Formula; Case; Method; Remark; TS Bader partial charge on the reacting F atom [e]
Re(0001) with a terrace F coverage of 8.6 nm⁻²; etch step *ReF4 + *F → ReF5(g) (the Re is an adatom, and takes F from the terrace), 1.05 nm² slab cell; r2SCAN+rVV10; "the reference surface relaxed to a lower form; the surface rearranged as it relaxed"; -0.67